Relaxed structures from a DFT study of interstitial Na at the threading mixed (a+c) dislocation in GaN (P63mc)

They can include metastable forms and reference structures, such as a clean host or a free molecule. Learned potentials proposed many of the starting structures, and made any amorphous part.

The defect in the dipole's cell (Ga336N336Na, charge -3), relaxed in r2SCAN:
673
Lattice="19.2073 -19.3712 2.4399 18.9034 19.3712 -3.2153 0 0 10.3674" pbc="T T T"
N 21.737 9.213 -1.75
N 17.025 11.981 -1.795
N 23.372 11.989 -1.759
N 20.221 11.977 -1.705
Ga 13.723 10.144 -1.556
N 15.734 14.822 -1.593
N 18.858 14.762 -1.556
N 21.995 14.756 -1.581
Ga 28.052 7.447 -1.498
Ga 26.467 10.16 -1.353
N 20.685 17.54 -1.359
N 17.526 17.58 -1.318
Ga 24.925 7.422 -1.191
Ga 16.926 10.109 -1.235
Ga 23.32 10.154 -1.153
Ga 15.425 12.947 -1.208
Ga 24.966 12.913 -1.155
Ga 26.628 4.716 -1.133
Ga 18.559 7.345 -1.121
Ga 21.768 7.387 -1.071
Ga 20.14 10.127 -1.111
Ga 18.629 12.894 -1.053
Ga 21.814 12.903 -1.041
Ga 20.341 4.613 -0.91
Ga 23.51 4.654 -0.945
Ga 20.447 15.673 -0.858
Ga 28.598 2.083 -0.819
Ga 17.305 15.696 -0.844
Ga 22.278 1.873 -0.659
Ga 25.428 1.936 -0.735
Ga 32.227 1.242 -0.567
Ga 19.125 1.827 -0.629
Ga 19.138 18.458 -0.627
Ga 30.335 -0.538 -0.526
Ga 35.397 1.015 -0.541
N 32.576 4.782 -0.351
N 7.065 4.637 -0.29
Ga 12.853 0.56 -0.138
Ga 34.176 3.783 -0.079
N 10.324 4.581 -0.143
N 8.838 7.376 -0.094
Ga 28.927 -3.294 0.021
Ga 9.89 0.848 0.023
N 10.492 10.143 0.047
Ga 3.596 0.923 0.088
Ga 6.75 0.916 0.052
N 12.11 7.321 0.197
Ga 16.764 -3.796 0.305
Ga 5.446 3.695 0.27
Ga 8.649 3.67 0.318
N 13.667 4.431 0.349
N 29.564 4.798 0.273
Ga 7.2 6.46 0.435
N 27.991 7.47 0.442
N 13.777 10.093 0.42
Ga 11.909 3.594 0.519
Ga 10.424 6.414 0.613
N 15.356 7.255 0.59
N 26.421 10.182 0.591
N 12.21 -4.771 0.738
Ga 31.196 4.065 0.729
N 16.95 10.115 0.733
Ga 15.387 -6.583 0.835
N 26.603 4.694 0.809
N 18.584 7.329 0.842
N 24.904 7.419 0.754
Ga 12.088 9.193 0.843
N 20.142 10.135 0.846
N 23.3 10.166 0.797
N 24.919 12.945 0.793
N 15.424 12.956 0.763
N 10.655 -7.44 0.899
Ga 31.448 -6.369 0.91
N 17.16 4.495 0.945
Ga 29.615 6.601 0.896
N 21.773 7.378 0.883
N 18.619 12.918 0.908
N 21.785 12.929 0.913
N 20.375 4.584 1.048
N 23.523 4.633 1.004
Ga 13.673 6.285 0.993
Ga 13.845 -9.272 1.083
N 28.643 2.01 1.131
Ga 28.031 9.271 1.076
Ga 13.783 11.935 1.125
N 17.242 15.735 1.112
N 20.396 15.713 1.094
N 31.728 -4.452 1.176
Ga 13.844 -4.01 1.184
N 33.58 -1.629 1.181
N 25.457 1.903 1.22
Ga 15.312 9.132 1.205
N 7.572 -7.393 1.257
Ga 12.286 -6.576 1.347
N 9.244 -4.672 1.283
N 19.158 1.778 1.329
N 22.309 1.842 1.296
Ga 26.512 6.533 1.319
N 19.094 18.503 1.326
N 30.306 -0.541 1.398
N 35.397 1.048 1.414
N 32.251 1.314 1.371
N 16.013 1.62 1.362
Ga 28.205 3.839 1.399
Ga 16.965 6.384 1.418
Ga 18.531 9.194 1.436
Ga 24.895 9.247 1.36
Ga 16.973 11.974 1.425
Ga 10.703 -9.24 1.514
N 6.198 -4.614 1.525
Ga 33.383 -3.549 1.49
N 27.269 -0.775 1.49
Ga 23.377 6.484 1.525
Ga 21.734 9.224 1.481
Ga 20.192 11.972 1.523
Ga 23.367 11.988 1.476
N 11.198 -1.986 1.562
N 21.034 -0.96 1.623
N 24.172 -0.907 1.555
Ga 15.627 3.5 1.613
Ga 20.197 6.45 1.56
Ga 15.556 14.81 1.614
N 8.072 -1.854 1.697
N 14.739 -1.383 1.693
N 17.876 -1.064 1.708
Ga 18.817 3.653 1.747
Ga 25.13 3.752 1.664
Ga 18.788 14.742 1.668
Ga 21.958 14.744 1.651
Ga 9.182 -6.506 1.798
N 26.034 -3.663 1.814
N 29.041 -3.412 1.836
N 4.93 -1.833 1.796
N 12.831 0.574 1.793
Ga 21.994 3.704 1.757
Ga 10.847 -3.823 1.86
N 22.926 -3.705 1.867
Ga 35.21 -0.836 1.882
Ga 27.109 1.081 1.932
N 34.146 3.859 1.854
Ga 17.485 17.542 1.907
Ga 20.649 17.517 1.868
N 19.817 -3.751 1.985
Ga 32.126 -0.633 1.954
N 3.614 0.944 2.042
N 6.766 0.938 2.005
N 9.895 0.879 1.973
Ga 23.935 0.963 1.996
Ga 30.361 1.437 2.009
N 23.071 -14.724 2.133
N 21.588 -6.494 2.147
N 24.769 -6.469 2.091
Ga 17.657 0.825 2.105
Ga 20.781 0.915 2.054
N 19.914 -14.712 2.218
N 24.813 -11.976 2.233
N 23.246 -9.236 2.226
N 28.02 -6.433 2.199
N 16.74 -3.885 2.241
Ga 7.796 -3.708 2.156
Ga 28.934 -1.581 2.216
Ga 33.863 2.001 2.178
N 5.462 3.715 2.227
N 21.624 -11.982 2.268
N 20.077 -9.254 2.346
N 26.459 -9.217 2.267
Ga 4.681 -3.691 2.297
Ga 22.655 -1.835 2.32
Ga 25.804 -1.78 2.253
Ga 14.652 0.58 2.251
N 8.669 3.698 2.279
N 16.791 -14.656 2.419
N 18.471 -11.972 2.444
N 18.451 -6.544 2.356
Ga 19.515 -1.885 2.412
Ga 12.863 -1.376 2.397
Ga 9.713 -0.997 2.388
N 7.209 6.474 2.394
Ga 16.368 -2.036 2.525
Ga 3.387 -0.92 2.538
Ga 6.545 -0.927 2.473
N 11.928 3.596 2.47
N 31.073 3.763 2.545
Ga 19.647 -18.44 2.589
N 16.929 -9.263 2.622
Ga 21.419 -4.629 2.641
Ga 24.535 -4.595 2.567
Ga 27.697 -4.53 2.551
N 10.453 6.433 2.58
Ga 11.56 1.714 2.694
Ga 8.394 1.823 2.722
Ga 5.228 1.851 2.731
Ga 21.487 -15.68 2.752
N 15.336 -11.94 2.77
Ga 23.203 -7.382 2.792
Ga 26.408 -7.342 2.813
N 15.33 -6.568 2.772
N 31.394 -6.625 2.821
Ga 18.349 -4.688 2.839
Ga 2.069 1.85 2.777
N 29.552 6.537 2.833
N 12.111 9.201 2.822
Ga 18.357 -15.661 2.881
Ga 23.219 -12.909 2.85
Ga 21.683 -10.157 2.923
Ga 24.856 -10.133 2.877
Ga 20.064 -7.417 2.928
Ga 7.091 4.608 2.935
Ga 32.679 4.678 2.895
Ga 20.064 -12.916 2.955
Ga 28.062 -10.142 2.992
N 13.786 -9.244 3.023
N 13.719 -3.782 3.014
N 13.742 6.317 2.97
N 27.982 9.24 3.016
Ga 18.543 -10.167 3.12
Ga 29.652 -7.363 3.103
Ga 31.552 -4.632 3.134
Ga 10.351 4.537 3.075
Ga 8.832 7.358 3.129
N 13.754 12.049 3.074
Ga 16.939 -12.888 3.2
N 12.209 -11.897 3.215
Ga 16.955 -7.446 3.233
N 15.332 9.171 3.178
N 12.216 -6.529 3.286
Ga 15.3 -4.728 3.327
N 28.107 3.742 3.338
N 26.459 6.488 3.262
N 24.869 9.23 3.306
Ga 10.438 10.125 3.29
N 16.995 6.378 3.384
Ga 12.084 7.302 3.408
N 18.547 9.2 3.397
N 21.732 9.216 3.434
N 16.988 12.009 3.393
N 23.367 11.991 3.425
Ga 15.411 -10.148 3.46
N 10.644 -9.209 3.455
N 33.277 -3.533 3.48
Ga 29.708 4.741 3.519
N 20.193 6.431 3.517
N 23.349 6.454 3.475
N 20.207 11.983 3.48
Ga 13.834 -12.807 3.616
N 15.562 3.513 3.553
N 25.072 3.696 3.61
Ga 13.763 4.434 3.608
N 18.821 14.769 3.623
N 21.98 14.758 3.602
N 15.595 14.892 3.594
Ga 13.838 -7.448 3.68
N 9.118 -6.465 3.741
N 18.783 3.621 3.705
N 21.953 3.662 3.71
Ga 28.052 7.446 3.686
Ga 13.693 10.152 3.652
N 10.743 -3.738 3.794
N 35.159 -0.809 3.826
Ga 15.306 7.29 3.805
Ga 26.465 10.16 3.831
N 20.682 17.541 3.822
Ga 12.27 -10.111 3.885
N 32.113 -0.626 3.894
N 27.058 1.009 3.89
N 30.292 1.315 3.947
Ga 16.91 10.126 3.947
N 17.526 17.593 3.864
Ga 12.357 -4.726 3.986
N 20.735 0.865 4.007
N 23.882 0.912 3.951
Ga 24.924 7.422 3.992
Ga 23.317 10.155 4.031
Ga 24.963 12.913 4.029
Ga 15.379 12.988 3.981
Ga 10.72 -7.418 4.145
N 7.723 -3.659 4.101
N 17.611 0.786 4.053
N 33.854 2.074 4.126
Ga 26.628 4.714 4.051
Ga 18.554 7.352 4.062
Ga 21.765 7.389 4.113
Ga 20.133 10.131 4.073
Ga 18.612 12.901 4.136
Ga 21.807 12.904 4.144
N 4.623 -3.649 4.246
N 25.753 -1.828 4.213
N 28.886 -1.682 4.157
N 14.618 0.552 4.183
Ga 17.095 4.553 4.159
Ga 23.51 4.654 4.239
N 22.605 -1.886 4.274
N 12.812 -1.309 4.33
N 9.65 -0.948 4.346
Ga 20.339 4.616 4.273
Ga 17.267 15.71 4.327
Ga 20.431 15.675 4.322
N 19.465 -1.942 4.365
Ga 33.517 -1.785 4.39
N 6.484 -0.88 4.427
Ga 25.431 1.931 4.449
Ga 28.599 2.074 4.363
N 19.662 -18.413 4.544
Ga 7.596 -7.39 4.499
Ga 9.274 -4.692 4.529
N 24.483 -4.638 4.522
N 27.584 -4.608 4.502
N 16.366 -2.117 4.474
N 3.335 -0.876 4.49
Ga 22.278 1.874 4.524
N 21.358 -4.677 4.59
Ga 35.365 0.971 4.631
Ga 32.219 1.217 4.605
Ga 15.979 1.735 4.583
Ga 19.124 1.828 4.555
Ga 19.142 18.462 4.559
N 21.497 -15.66 4.704
N 23.164 -7.406 4.745
Ga 27.266 -0.77 4.734
Ga 30.318 -0.558 4.662
N 11.493 1.79 4.651
N 2.02 1.892 4.729
N 5.181 1.893 4.685
N 8.347 1.87 4.678
N 18.353 -15.635 4.828
N 23.218 -12.898 4.804
N 24.846 -10.138 4.834
N 26.371 -7.377 4.774
N 18.267 -4.752 4.782
Ga 6.187 -4.625 4.763
N 30.674 -4.625 4.828
Ga 11.152 -2.065 4.798
Ga 24.153 -0.874 4.783
N 32.578 4.776 4.831
N 20.049 -12.904 4.904
N 21.658 -10.161 4.873
N 20.009 -7.443 4.875
Ga 29.071 -3.512 4.906
Ga 8.044 -1.881 4.926
Ga 14.715 -1.282 4.933
Ga 17.852 -0.988 4.932
Ga 21.01 -0.918 4.852
N 7.066 4.642 4.896
N 28.061 -10.156 4.959
Ga 4.9 -1.851 5.026
Ga 12.852 0.562 5.047
N 10.323 4.588 5.042
N 16.906 -12.869 5.141
N 18.501 -10.172 5.064
N 29.583 -7.414 5.053
Ga 22.906 -3.672 5.103
Ga 26.022 -3.626 5.062
Ga 34.174 3.768 5.102
N 8.842 7.394 5.096
N 16.88 -7.482 5.174
Ga 19.803 -3.707 5.222
Ga 9.888 0.849 5.207
Ga 6.748 0.917 5.236
Ga 18.125 -17.497 5.308
Ga 24.745 -6.443 5.313
N 15.179 -4.821 5.265
Ga 3.591 0.922 5.272
N 10.498 10.193 5.259
Ga 23.107 -14.753 5.364
N 15.351 -10.169 5.4
Ga 21.584 -6.467 5.379
Ga 27.948 -6.404 5.408
N 12.111 7.342 5.381
Ga 19.961 -14.754 5.455
Ga 21.654 -11.994 5.503
Ga 24.827 -11.985 5.461
Ga 23.252 -9.224 5.458
Ga 26.445 -9.21 5.49
Ga 16.761 -3.796 5.489
Ga 5.446 3.698 5.455
Ga 8.649 3.674 5.503
N 13.66 4.444 5.531
N 29.567 4.794 5.457
N 13.766 -12.849 5.555
Ga 20.103 -9.244 5.584
N 13.759 -7.489 5.619
Ga 18.47 -6.512 5.597
Ga 7.204 6.47 5.622
N 27.992 7.468 5.626
N 13.741 10.183 5.616
Ga 16.861 -14.714 5.66
Ga 18.522 -11.992 5.684
Ga 11.908 3.6 5.704
N 12.206 -10.144 5.823
Ga 31.177 -6.501 5.779
Ga 10.427 6.425 5.797
N 15.343 7.285 5.775
N 26.422 10.18 5.775
Ga 16.976 -9.271 5.865
N 12.208 -4.771 5.923
Ga 31.2 4.06 5.912
N 24.905 7.418 5.938
N 16.944 10.128 5.911
N 15.426 13.001 5.944
Ga 15.401 -11.978 6.012
Ga 15.385 -6.583 6.019
N 26.604 4.692 5.992
N 18.58 7.334 6.024
Ga 12.084 9.219 6.033
N 20.141 10.133 6.029
N 23.3 10.164 5.981
N 24.921 12.944 5.977
N 10.653 -7.441 6.083
N 17.156 4.503 6.128
Ga 29.617 6.598 6.078
N 21.772 7.377 6.066
N 18.621 12.919 6.095
N 21.788 12.927 6.097
N 20.374 4.585 6.231
N 23.525 4.631 6.188
Ga 13.669 6.298 6.178
Ga 13.69 12.098 6.236
Ga 13.844 -9.273 6.267
N 33.607 -1.567 6.347
N 28.649 2.007 6.315
Ga 28.031 9.269 6.259
N 20.429 15.716 6.274
N 17.334 15.755 6.275
N 7.57 -7.392 6.441
Ga 13.842 -4.011 6.368
N 25.465 1.895 6.405
Ga 15.293 9.175 6.385
Ga 12.278 -11.939 6.459
Ga 12.284 -6.577 6.531
N 9.241 -4.671 6.467
N 32.249 1.346 6.544
N 16.014 1.622 6.546
N 19.159 1.78 6.513
N 22.312 1.841 6.48
Ga 26.513 6.531 6.502
Ga 24.895 9.246 6.543
N 19.119 18.513 6.511
Ga 31.087 -3.911 6.555
N 30.33 -0.542 6.59
N 35.402 1.078 6.584
Ga 28.206 3.837 6.581
Ga 16.959 6.396 6.6
Ga 18.526 9.198 6.619
Ga 16.961 11.981 6.605
Ga 10.702 -9.241 6.698
N 6.193 -4.613 6.709
N 11.198 -1.986 6.746
N 24.181 -0.909 6.737
N 27.29 -0.799 6.68
Ga 20.195 6.451 6.743
Ga 23.377 6.483 6.708
Ga 21.734 9.222 6.665
Ga 20.192 11.969 6.706
Ga 23.369 11.986 6.659
N 21.039 -0.96 6.807
Ga 15.631 3.502 6.801
Ga 25.133 3.748 6.847
Ga 21.977 14.742 6.835
Ga 15.689 14.829 6.825
N 29.203 -3.444 6.893
N 8.071 -1.854 6.881
N 14.74 -1.382 6.877
N 17.878 -1.064 6.892
Ga 18.816 3.655 6.93
Ga 21.995 3.704 6.941
Ga 18.835 14.743 6.853
Ga 9.18 -6.506 6.982
Ga 10.845 -3.822 7.044
N 26.108 -3.651 7.02
Ga 33.391 -3.397 6.968
N 4.928 -1.833 6.979
N 12.831 0.575 6.977
N 34.147 3.87 7.037
N 22.95 -3.704 7.055
Ga 35.233 -0.795 7.061
Ga 32.153 -0.584 7.139
Ga 27.121 1.071 7.109
Ga 20.664 17.518 7.052
Ga 17.512 17.553 7.086
N 19.826 -3.752 7.17
N 3.615 0.946 7.226
N 6.766 0.94 7.189
N 9.895 0.88 7.157
Ga 20.783 0.915 7.237
Ga 23.939 0.962 7.179
Ga 30.367 1.458 7.198
N 18.075 -17.451 7.258
N 23.069 -14.724 7.317
N 21.591 -6.493 7.331
N 24.774 -6.464 7.272
Ga 7.793 -3.708 7.339
Ga 28.95 -1.603 7.347
Ga 17.659 0.825 7.288
N 19.907 -14.72 7.402
N 24.815 -11.971 7.418
N 23.248 -9.232 7.411
N 28.012 -6.395 7.373
N 16.744 -3.886 7.425
Ga 25.811 -1.774 7.444
Ga 14.653 0.581 7.435
Ga 33.868 2.015 7.365
N 5.466 3.72 7.411
N 21.623 -11.984 7.452
N 20.077 -9.254 7.531
N 26.464 -9.201 7.452
N 18.453 -6.544 7.54
Ga 4.674 -3.69 7.479
Ga 22.662 -1.834 7.504
N 8.671 3.702 7.463
N 16.787 -14.664 7.602
N 18.47 -11.975 7.628
Ga 19.519 -1.885 7.596
Ga 12.863 -1.374 7.58
Ga 9.712 -0.997 7.571
N 7.222 6.49 7.58
N 31.309 -6.33 7.739
Ga 24.575 -4.59 7.741
Ga 27.796 -4.5 7.726
Ga 16.369 -2.036 7.709
Ga 3.387 -0.919 7.721
Ga 6.545 -0.926 7.656
N 11.928 3.598 7.655
N 31.071 3.767 7.73
Ga 19.636 -18.447 7.773
N 16.93 -9.264 7.806
Ga 21.434 -4.628 7.824
N 10.459 6.441 7.763
Ga 21.484 -15.682 7.935
Ga 11.56 1.715 7.877
Ga 8.394 1.826 7.906
Ga 5.229 1.854 7.914
Ga 23.22 -12.907 8.034
N 15.336 -11.942 7.954
Ga 23.209 -7.376 7.976
Ga 26.421 -7.323 7.998
N 15.331 -6.569 7.956
Ga 18.355 -4.688 8.022
Ga 2.071 1.853 7.96
N 29.552 6.54 8.016
N 12.131 9.209 8.005
Ga 18.348 -15.675 8.062
Ga 20.062 -12.92 8.139
Ga 21.685 -10.157 8.107
Ga 24.862 -10.125 8.061
Ga 20.066 -7.416 8.112
Ga 7.097 4.618 8.118
Ga 32.678 4.681 8.08
Ga 28.071 -10.113 8.189
N 13.787 -9.246 8.206
N 13.721 -3.784 8.197
N 13.744 6.317 8.155
N 27.983 9.241 8.199
N 13.82 12.03 8.235
Ga 18.544 -10.169 8.304
Ga 29.711 -7.25 8.253
Ga 10.352 4.542 8.258
Ga 8.849 7.385 8.311
Ga 16.938 -12.894 8.383
N 12.211 -11.9 8.399
Ga 16.956 -7.446 8.416
N 26.46 6.489 8.445
N 15.354 9.157 8.354
Ga 10.5 10.211 8.45
N 12.217 -6.53 8.47
Ga 15.303 -4.729 8.51
N 28.107 3.746 8.519
N 24.871 9.23 8.489
Ga 15.411 -10.15 8.643
N 10.645 -9.21 8.639
N 17.002 6.372 8.565
Ga 12.087 7.309 8.592
N 18.559 9.189 8.58
N 15.567 3.51 8.739
Ga 29.707 4.745 8.703
N 20.198 6.427 8.7
N 23.351 6.453 8.658
Ga 13.835 -12.812 8.799
N 33.539 -3.367 8.84
N 25.072 3.698 8.792
Ga 13.766 4.431 8.791
Ga 13.839 -7.449 8.864
N 9.119 -6.466 8.925
N 18.786 3.618 8.888
N 21.955 3.66 8.894
N 10.746 -3.74 8.977
N 35.232 -0.728 9.009
Ga 15.313 7.282 8.985
Ga 12.271 -10.113 9.068
N 32.141 -0.589 9.077
N 23.884 0.911 9.135
N 27.058 1.02 9.066
N 30.295 1.331 9.134
Ga 12.36 -4.727 9.169
Na 31.566 -4.372 9.245
N 17.612 0.785 9.236
N 20.736 0.863 9.19
Ga 10.721 -7.42 9.328
N 7.728 -3.66 9.283
N 28.901 -1.668 9.314
N 33.864 2.092 9.315
Ga 17.099 4.55 9.343
N 4.635 -3.649 9.428
N 25.764 -1.823 9.4
N 14.619 0.551 9.366
N 19.469 -1.943 9.549
N 22.611 -1.888 9.457
N 12.813 -1.311 9.513
N 9.652 -0.949 9.529
Ga 33.613 -1.659 9.605
N 6.489 -0.881 9.61
N 19.663 -18.409 9.728
Ga 7.597 -7.391 9.683
Ga 9.277 -4.693 9.712
N 24.512 -4.641 9.693
N 27.722 -4.563 9.688
N 16.368 -2.118 9.657
N 3.346 -0.874 9.673
N 21.371 -4.677 9.772
Ga 15.981 1.733 9.767
N 11.495 1.788 9.834
N 21.5 -15.657 9.887
N 23.183 -7.399 9.93
Ga 6.194 -4.627 9.947
Ga 27.26 -0.737 9.919
N 2.029 1.897 9.912
N 5.185 1.892 9.867
N 8.349 1.868 9.861
N 18.357 -15.626 10.009
N 23.225 -12.892 9.987
N 24.863 -10.125 10.018
N 26.425 -7.344 9.964
N 18.272 -4.752 9.964
Ga 11.154 -2.066 9.981
Ga 21.013 -0.919 10.035
Ga 24.154 -0.874 9.972
N 20.053 -12.9 10.086
N 21.665 -10.157 10.056
N 20.016 -7.441 10.058
Ga 8.048 -1.882 10.109
Ga 14.717 -1.283 10.116
Ga 17.855 -0.989 10.116
N 18.505 -10.17 10.247
N 28.1 -10.105 10.151
Ga 26.037 -3.628 10.236
Ga 4.907 -1.852 10.209
N 16.908 -12.865 10.324
N 29.771 -7.242 10.253
Ga 22.921 -3.675 10.284
N 16.883 -7.481 10.358
N 15.181 -4.821 10.447
Ga 19.81 -3.709 10.404
Ga 18.131 -17.484 10.49
Ga 23.11 -14.749 10.548
Ga 24.771 -6.441 10.501
Ga 19.964 -14.749 10.638
Ga 24.834 -11.976 10.644
N 15.353 -10.168 10.583
Ga 23.261 -9.22 10.64
Ga 21.595 -6.466 10.563
Ga 28.036 -6.393 10.606
N 13.766 -12.846 10.738
Ga 21.658 -11.991 10.686
Ga 26.464 -9.191 10.675
Ga 16.864 -14.709 10.843
Ga 20.107 -9.243 10.767
N 13.761 -7.488 10.802
Ga 18.474 -6.512 10.781
Ga 18.524 -11.99 10.867
N 12.207 -10.142 11.006
Ga 16.978 -9.27 11.048
Ga 15.402 -11.977 11.196
Ga 12.279 -11.936 11.643
N 18.098 -17.424 12.442
